{"compound": "IrAgNiCo", "space_group": "Pmm2", "system": "-1% axial strain in the [010] direction", "method": "vdW-DF-cx", "net spin moment [Bohr magnetons per atom]": 0.66}
{"compound": "Cd2Mg2CsP3", "space_group": "P4mm", "method": "SCAN", "formation energy [eV per atom]": -0.54}
{"compound": "BeCd3SeTe3", "space_group": "Pmm2", "method": "PBEsol", "remark": "without LO-TO splitting", "highest Γ-point phonon frequency [cm⁻¹]": 447}
{"compound": "ordered AlAs0.75Sb0.25", "space_group": "R3m", "method": "HSE06", "cell volume per atom [Å3/atom]": 24.5}
{"compound": "BaRuPb2O6", "space_group": "R-3", "method": "PBEsol", "electronic DOS in a window of about ±0.2 eV centered on the Fermi energy [states/eV per atom]": 0.401, "spin polarization near EF [%]": 28.00, "G_VRH [GPa]": 20.34, "Young's modulus E in the Hill approximation [GPa]": 56.07, "single-crystal elastic constant C11 [GPa]": 116.5, "single-crystal elastic constant C12 [GPa]": 79.52}
{"compound": "AlBAsSb", "space_group": "R3m", "method": "PET-OMAD-S (machine-learned potential)", "remark": "metallic, and in good metals electrons carry most of the heat; the lattice part leaves out scattering by electrons, so may be too high", "frequency of the lowest Γ-point optical mode (negative values denote imaginary frequencies) [cm⁻¹]": 67.90, "Tr(κL)/3 at 300 K [W/m·K]": 15.59, "300 K lattice thermal conductivity (LTC) transverse to the c axis [W/m·K]": 15.21, "lattice thermal conductivity parallel to c (300 K) [W/m·K]": 16.37, "average lattice thermal conductivity of the isotopically pure crystal at 300 K [W/m·K]": 15.82}
{"compound": "Re2PbO6", "space_group": "P-31m", "method": "r²SCAN", "mass density [g/cm³]": 8.825, "average nearest-neighbour interatomic distance [Å]": 2.031, "lattice parameter a [Å]": 5.322, "lattice constant c [Å]": 5.183, "⟨d⟩ from the Re site to its 6 NNs [Å]": 1.964}
{"compound": "BaAsF", "space_group": "Cmcm", "system": "(001) in-plane biaxial strain of +1%", "method": "SG4", "remark": "doubtful", "electronic DOS in a window of about ±0.2 eV centered on the Fermi energy [states/eV per atom]": 0.160}
{"compound": "VGaO4", "space_group": "Cmcm", "method": "PBEsol0", "calculated band-gap energy [eV]": 5.42}
{"compound": "Al3RhMg2", "space_group": "R-3m", "method": "PBEsol+SOC", "electronic DOS in a window of about ±0.2 eV centered on the Fermi energy [states/eV per atom]": 0.330}
{"compound": "Pd8Co", "space_group": "I4/mmm", "method": "r²SCAN", "aggregate shear-wave velocity VS [km/s]": 2.319, "Debye characteristic temperature from elastic data [K]": 317.2}
{"compound": "CaMg2Au3", "space_group": "P4/mmm", "method": "r2SCAN+SOC", "formation energy [eV per atom]": -0.68}
{"compound": "Pt3Re", "space_group": "I4/mmm", "method": "HISS", "calculated band-gap energy [eV]": 0.00}
{"compound": "NiLa2Te", "space_group": "R-3m", "method": "PBEsol", "incompressibility [GPa]": 59}
{"compound": "CuMgP", "space_group": "P6_3mc", "method": "LDA", "calculated band-gap energy [eV]": 0.31}
{"compound": "AgScMg2", "space_group": "P4mm", "system": "fixed Mg2ScCu cell", "method": "PBEsol", "ab-plane electron-phonon resistivity at 300 K [μΩ-cm]": 11.21, "c-axis resistivity due to electron-phonon scattering at 300 K [μΩ-cm]": 12.55, "electron-phonon coupling constant λ": 0.262, "electron MFP at 300 K [nm]": 10.25}
{"compound": "Rb2TiF4Cl2", "space_group": "C2/m", "method": "DD-RSH-CAM", "calculated band-gap energy [eV]": 7.84}
{"compound": "ordered Co2Ga0.5Al0.5Sn", "space_group": "Pmmm", "method": "HSE12s", "electronic DOS in a window of about ±0.2 eV centered on the Fermi energy [states/eV per atom]": 0.390, "spin polarization near EF [%]": -27.43, "maximum local spin moment [Bohr magnetons]": 2.034}
{"compound": "AgBrCl", "space_group": "P2_1/m", "method": "vdW-DF-C09", "frequency of the lowest Γ-point optical mode (negative values denote imaginary frequencies) [cm⁻¹]": 32.72}
{"compound": "Cs2SiS3", "space_group": "C2/m", "system": "-1.5% axial strain in the [010] direction", "method": "PET-OMAD-S (machine-learned potential)", "cell volume per atom [Å3/atom]": 32.0}
{"compound": "ZrSc2Zn", "space_group": "P4/mmm", "method": "PBEsol", "electronic DOS in a window of about ±0.2 eV centered on the Fermi energy [states/eV per atom]": 1.057, "avg. Fermi velocity vF [10⁵ m/s]": 2.254, "G_VRH [GPa]": 42.90, "Young's modulus E in the Hill approximation [GPa]": 108.8, "single-crystal elastic constant C11 [GPa]": 130.8, "single-crystal elastic constant C12 [GPa]": 41.22}
{"compound": "Sn2Hf3SSe9", "space_group": "P3m1", "method": "r2SCAN+rVV10", "formation energy [eV per atom]": -1.13}
{"compound": "ZrFeIrIn", "space_group": "F-43m", "method": "r²SCAN", "frequency of the lowest Γ-point optical mode (negative values denote imaginary frequencies) [cm⁻¹]": 171.6}
{"compound": "MoCuFeAl", "space_group": "P4mm", "method": "HSE06", "electronic DOS in a window of about ±0.2 eV centered on the Fermi energy [states/eV per atom]": 0.369, "avg. Fermi velocity vF [10⁵ m/s]": 4.933}